- pair of bare Cu(111) and, as its reference, amorphous SiO₂ with 4.1 OH/nm², initial uptake of Hf(NO3)4 after the inhibitor acetylacetone (enol) (100 Pa; a full layer wherever it stays), under 10 Pa of precursor: transition-state theory on r²SCAN+rVV10 (no better than guessing on published processes) (remark: this method missed its lab check on sticking probabilities; first steps on ideal surfaces, not a film's selectivity; one patch of a glass that a learned potential made; the slab has a lower form; this approach missed its lab check on selectivity; uptake on Cu(111) may be too high) log10(R_Cu(111)/R_SiO₂) for uptake at 250 °C 2.6, log10(R_Cu(111)/R_SiO₂) for uptake at 350 °C 3.2